We ran DD-RSH-CAM with spin-orbit coupling on CuAl3SiAs4Te (P1) and found that its calculated DD-RSH-CAM direct–fundamental gap difference E_g,dir − E_g is 0.52 eV.
When ZnO (P42/mnm) is calculated with DD-RSH-CAM with spin-orbit coupling, the calculated DD-RSH-CAM direct–fundamental gap difference E_g,dir − E_g is 0.00 eV.
When K2TaNbO6 (R3m) is calculated with DD-RSH-CAM with spin-orbit coupling, the calculated DD-RSH-CAM direct–fundamental gap difference E_g,dir − E_g is 0.00 eV.
We ran DD-RSH-CAM on vanadium(V) oxide (V2O5) (Cc) and found that its calculated DD-RSH-CAM direct–fundamental gap difference E_g,dir − E_g is 0.20 eV.
We ran DD-RSH-CAM with spin-orbit coupling on La2ScAlO6 (P21/c) and found that its calculated DD-RSH-CAM direct–fundamental gap difference E_g,dir − E_g is 0.00 eV.